{"formula": "a-InGaZnO4 (low density, 5.53 g/cc)", "case": "H atom (neighbours Ga at 1.64 Å (which has 3 O), Zn at 1.74 Å (4 O); nearest O at 2.54 and 2.68 Å) at an O vacancy holding two H (charge +2; as one H on metal and a hydroxyl; the missing O was bonded to 1 Ga and 2 Zn; nearest metals Ga at 2.1 Å, Zn at 2.2 Å, Zn at 2.5 Å, Zn at 3.3 Å and Ga at 3.9 Å)", "xc": "LAK on r2SCAN geometries", "remark": "such values missed their lab check, which had only other elements; a learned potential made the glass", "NQCC C_Q for ²H [MHz]": 0.079, "electric-field-gradient (EFG) asymmetry η": 0.26}